Calculated properties

V_O + 2 F near the a-Al2O3/a-In3GaZn2O8 interface, 2.6 Å into the amorphous In3GaZn2O8 from interface 1 / HSE06 (remark: one site in one model; not checked against measurements) / F binding energy, positive when bound, referenced to 2 separate F_i 5.9 Å into a-In3GaZn2O8, EF at the CBM of a-In3GaZn2O8 1.67 eV